Computed values

[r²SCAN] Ni substituting for Al at the Σ7 (321)[-111] symmetric tilt grain boundary in CsCl-type NiAl, substituting on the most open Al site, one antisite atom per 0.92 nm² (remark: not checked against measurements): segregation energy from a substitutional site in bulk NiAl (negative if bound) = -0.09 eV